Simulation summary

Task: estimate the HSE12 result for the (11-20) surface of KCd2Zn2As3 in R-3m (4.2 Å film).
Answer: theoretical direct band gap 2.157 eV

Q: What does HSE06 give for RbSmSe2 in R-3m?
A: The DOS within ~0.2 eV of EF is 0.729 states/eV per atom, the spin polarization ratio near the Fermi energy is 99.58 % and the largest on-site spin moment is 5.354 Bohr magnetons.

Q: What does r2SCAN+D3(BJ) give for a Se-for-S substitution (Se(S)) (site 1 of 2) in KIrS2 in R3m (substituted fraction x = 1/14)?
A: The energy of substitution is 0.49 eV.

Task: estimate the HSE06 result for the (100) face of ordered GaAs0.8Sb0.2 in I-4m2 (6.1-Å-thick slab).
Answer: valence band maximum below the vacuum level 5.07 eV

Task: estimate the r2SCAN result for the (100) face of EuNiGe3 in I4mm (6.4-Å-thick slab).
Answer: net magnetic moment μ 1.38 μB per atom

Q: What does r2SCAN give for a Sb-for-Ti substitution (Sb(Ti)) in δ′-Ti2N (substituted fraction x = 1/20)?
A: The lattice parameter c is 8.918 Å, the average distance from the dopant site to its 3 nearest neighbors is 2.591 Å and the relative change in volume per atom is 2.675 %.

Task: estimate the r2SCAN result for Cu substituting for Ni in marcasite-type NiSe2 in Pnnm (1 in 8).
Answer: a 4.899 Å, unit-cell parameter b 6.043 Å, lattice parameter c 3.665 Å, average distance from the dopant site to its 6 nearest neighbors 2.543 Å and relative change in volume per atom 1.215 %

Task: estimate the HSE06 result for As substituting for S in Zn4SSe2Te in Cm (1 in 4).
Answer: theoretical max. energy gap near EF 1.902 eV and theoretical HOMO-LUMO energy gap ΔEHL 0.000 eV